First-principles data

Within r²SCAN, Ga2 La4 O1 in I4/mmm, No. 139 is found to have a theoretical energy gap of 0.00 eV.